Simulation summary

When CaPo in Fm-3m is calculated with r²SCAN+rVV10, the formation enthalpy is -1.6 eV/atom. When SrSn2O5 in Cmcm is calculated with HSE06, the formation enthalpy is -2.0 eV/atom. We ran r2SCAN on cubic Sr6Mg23In in #225 and found that its formation enthalpy is -0.1 eV/atom. When monoclinic Ca2AgBiTe4 in #10 is calculated with r²SCAN+rVV10, the formation enthalpy is -1.0 eV/atom. We ran r²SCAN+rVV10 on RbZnCl3 in Pnma and found that its formation enthalpy is -1.8 eV/atom. We ran r2SCAN on KSr2Ta3O9 in P63/mmc and found that its formation enthalpy is -3.0 eV/atom. When tetragonal Ag8BrCl in #129 is calculated with rev-vdW-DF2, the formation enthalpy is -0.1 eV/atom. We ran r2SCAN on trigonal NiPd3O8 in #164 and found that its formation enthalpy is -0.5 eV/atom. We ran HSE06 on Ca2ZnAs2 in Cmc21 and found that its formation enthalpy is -1.1 eV/atom. We ran r²SCAN+rVV10 on triclinic Cs2TlSb7 in #2 and found that its formation enthalpy is -0.2 eV/atom. We ran r2SCAN on tetragonal Cs2PbGe in #88 and found that its formation enthalpy is -0.4 eV/atom. When rhombohedral Ag3Cd3GaTe6 in #146 is calculated with r²SCAN+rVV10, the formation enthalpy is -0.3 eV/atom.